{"compound": "Li4NI", "space_group": "R-3m", "system": "neutral Li-site vacancy (VLi) (6-fold site), 24-atom host supercell", "method": "HSE03", "calculated gap between filled and empty levels [eV]": 0.000, "largest spin moment on one atom [μB]": 0.397}
{"compound": "ordered CdSe0.5Te0.5", "space_group": "P3m1", "system": "Cl replacing Se (ClSe), substitution level 1/9", "method": "PBE+D3(BJ)", "calculated gap between filled and empty levels [eV]": 0.000}
{"compound": "NaSnP", "space_group": "P63mc", "system": "neutral P-on-Sn antisite, 24-atom cell", "method": "DFT-PBEsol", "calculated gap between filled and empty levels [eV]": 0.000}
{"compound": "W2SSeTe2", "space_group": "P3m1", "system": "neutral Te-on-W antisite (next to 3 S and 3 Te), 24-atom cell", "method": "optB88-vdW", "calculated gap between filled and empty levels [eV]": 0.000}
{"compound": "CsAlO2", "space_group": "Fd-3m", "system": "neutral Al vacancy, 32-atom cell", "method": "DFT-PBE", "calculated gap between filled and empty levels [eV]": 0.055}
{"compound": "ordered InP0.5As0.5", "space_group": "R3m", "system": "Cd replacing In (CdIn) (next to 1 As and 3 P), substitution level 1/14", "method": "DFT-PBE", "calculated gap between filled and empty levels [eV]": 0.000}
{"compound": "Zr3S2Se4", "space_group": "P-3m1", "system": "As replacing S (AsS), substitution level 1/8", "method": "DFT (LDA)", "calculated gap between filled and empty levels [eV]": 0.000}
{"compound": "HfSiS", "space_group": "P4/nmm", "system": "Zr replacing Hf (ZrHf), -1% biaxial strain in the (001) plane, 1/8 doping", "method": "LAK", "calculated gap between filled and empty levels [eV]": 0.000}
{"compound": "ordered PbS0.8Se0.2", "space_group": "C2/m", "method": "DFT-PBEsol", "calculated gap between filled and empty levels [eV]": 0.182, "calculated widest gap near the Fermi level [eV]": 0.255}
{"compound": "WMoSi4", "space_group": "P2", "system": "P substituting for Si (site 8 of 8), 8.33% P", "method": "DFT (LDA)", "calculated gap between filled and empty levels [eV]": 0.000}
{"compound": "Si2GeSn", "space_group": "Pmm2", "system": "under -2.4% of biaxial strain in the (001) plane ({001} on the underlying tetragonal axes)", "method": "DFT-PBEsol", "calculated gap between filled and empty levels [eV]": 0.000}
{"compound": "Sb4Se3Te3", "space_group": "Pm", "system": "Cl substituting for Se (site 1 of 3), 8.33% Cl", "method": "PBE+D3(BJ)", "calculated gap between filled and empty levels [eV]": 0.000}